Computed values

| crystal | system | method | remark | ⁶⁷Zn quadrupolar coupling constant C_Q [MHz] | quadrupolar asymmetry |
|---|---|---|---|---|---|
| amorphous In-Ga-Zn oxide (In:Ga:Zn = 2:1:2) | Zn atom (with a share of the trapped electrons; neighbours O at 1.96, 1.99 and 2.08 Å; nearest metal Zn at 2.46 Å; 2.44 Å from the defect) at interstitial H (charge -1; as a hydroxyl; nearest metals Ga at 2.4 Å, Zn at 2.4 Å, Zn at 2.6 Å, Zn at 2.7 Å and Zn at 2.9 Å) | LAK on r2SCAN geometries | such values missed their lab check; a learned potential made the glass; metals trap two of the electrons, and in HSE06 such forms are almost never as stable as charge +1; includes a lasting rearrangement of the glass | 25.0 | 0.06 |